DFT results

GaAl2AsSb2 (space group Cm) | DFT-HSE06 | formation energy -0.4 eV/atom
monoclinic AlNbO$_4$ (space group C2/m), Hf-on-Al substitution, 1 out of 6 | DFT-HSE06 | calculated widest gap near the Fermi level 3.761 eV | calculated gap between filled and empty levels 1.300 eV | net spin moment of the cell 1 μB | largest spin moment on one atom 0.409 μB
Au2Ag2Ga (space group C2/c) | DFT-r2SCAN | density of states within about 0.4 eV of the Fermi level 0.274 states/eV per atom
WMo (space group P4/nmm), (100) surface, 11.1 Å film | DFT (LDA) (remark: doubtful) | density of states within about 0.2 eV of the Fermi level 0.725 states/eV per atom
Cd$_5$Zn$_3$S$_8$ (space group P3m1), Ag-on-Cd substitution (site 2 of 5), 1 out of 15 | r²SCAN+D3(BJ)+SOC | substitution energy 2.2 eV
InSn$_3$Bi (space group P2$_1$/m), (010) surface, 6.0 Å thin film | DFT-HSE06 | calculated band gap 0.0 eV
SnGe$_5$ (space group P$\bar{3}$m1) | DFT-HSE06 (remark: doubtful) | density of states within about 0.4 eV of the Fermi level 0.081 states/eV per atom
Mn$_4$AuSiC$_2$ (space group P$\bar{6}$m2) | DFT-r2SCAN | lattice constant a 2.907 Å | lattice constant c 12.42 Å
TaIr$_2$Cu (space group I4/mmm), neutral Ir vacancy, pure-element reservoirs, 32-atom supercell | N12 (remark: doubtful: it includes the strain energy of another functional's geometry) | formation energy 3.0 eV
KRhTe$_2$ (space group R3m) | DFT-r2SCAN | lowest optical phonon at the zone centre (negative if imaginary) 88.86 cm⁻¹
LiSr$_2$RuO$_6$ (space group I4/m) | DFT-HSE06 | magnetic moment 0.1 μB/atom
CeIrIn$_5$ (space group P4/mmm), Mn-on-Ir substitution, 1 out of 4 | DFT-r2SCAN (remark: doubtful: it includes the strain energy of another functional's geometry) | substitution energy 1.4 eV
MoWSb$_3$ (space group Cm) | DFT-r2SCAN | density 10.05 g/cm³ | mean distance to the nearest neighbour 2.724 Å | lattice constant a 14.63 Å | lattice constant b 3.409 Å | lattice constant c 10.51 Å | β of the conventional cell 125.5 °
Cs2RuO2Cl4 (space group I4/mmm), (100) surface, 10.9 Å film | DFT-HSE06 | electron affinity 4.6 eV
Ca$_2$SiS$_4$ (space group Fddd), (001) surface, 11.2 Å thin film | BLYP (remark: doubtful: it includes the strain energy of another functional's geometry) | surface energy 0.3 J/m2
Mg3SSe2 (space group Cc), Te substituting for S, 1 in 6 | DD-r²SCANH | calculated widest gap near the Fermi level 4.378 eV | calculated gap between filled and empty levels 4.378 eV
Rh2Co5Ni (space group R3m), (11-20) surface, 6.4 Å film | DFT-PBEsol | work function 4.6 eV
Mn$_3$Sn$_2$, (10-11) film, t ≈ 9 Å, outermost Sn atoms replaced with Si | DFT-PBEsol (remark: doubtful) | magnetic moment 0.2 μB/atom
TaCoNi$_2$ (space group I$\bar{4}$m2), (100) surface, 9.1 Å thin film | DFT-HSE06 | density of states within about 0.2 eV of the Fermi level 0.516 states/eV per atom
Ir$_5$ZnAl$_4$ (space group P4/mmm), (110) surface, 8.4 Å thin film | GAM | calculated band gap 0.0 eV
Ru2IrCo (space group P-6m2), Pt substituting for Co, 25% Pt | PBEsol+DMFT | largest lasting moment of a d shell in the paramagnet 0.509 μB | largest instantaneous moment of a d shell 1.590 μB
TlSe-type InGaTe2 (space group I4/mcm), (100) surface, 16.5 Å film | TM | calculated band gap 0.2 eV
TiCuSn$_4$ (space group P4/mcc), W-on-Ti substitution, 1 out of 4 | r²SCAN+SOC | density of states within about 0.4 eV of the Fermi level 0.531 states/eV per atom
Ni3In4 (space group C2/m) | DFT-PBEsol | lowest optical phonon at the zone centre (negative if imaginary) 72.22 cm⁻¹
Sc$_4$CSeS$_2$ (space group I4/mmm) | BEEF-vdW (remark: doubtful: the cell and its end members may not have kept one structure) | energy of mixing from Sc4CS3 and Sc4CSe3 in the I4/mmm structure 5.443 meV/atom
MgSn$_2$ (space group C2/m) | PET-OMAD-S (machine-learned potential) (remark: doubtful: it relaxed to a cell whose proportions differ from the given one's by over 8%) | volume 24 Å³/atom
Heusler HfNi2Al (space group Fm-3m), (110) surface, 4.3 Å film | DFT-HSE06 (remark: doubtful: it includes the strain energy of another functional's geometry) | surface energy 1.8 J/m2
Ta$_5$Te$_2$, Sb-on-Ta substitution (next to 13 Ta and 1 Te) in a sheet, 1 out of 20 | MS0 (remark: doubtful) | work function 4.1 eV
ZrNbNiP (space group P2$_1$/m), (010) surface, 7.1 Å thin film | DFT (LDA) (remark: doubtful: it includes the strain energy of another functional's geometry) | surface energy 2.6 J/m2
Na$_3$Li$_2$RuO$_4$ (space group C2) | DFT-HSE06 | formation energy -1.4 eV/atom
Cs5Nb2S4Cl9 (space group Immm), Te substituting for Cl (site 2 of 3), 1 in 18 | r²SCANh (remark: doubtful) | calculated widest gap near the Fermi level 1.210 eV
β-RbSiH$_3$, neutral H vacancy (site 1 of 2), calculated in a cell of 30 atoms | DFT-HSE06 | calculated widest gap near the Fermi level 1.924 eV | calculated gap between filled and empty levels 1.924 eV | net spin moment of the cell 1 μB | largest spin moment on one atom 0.080 μB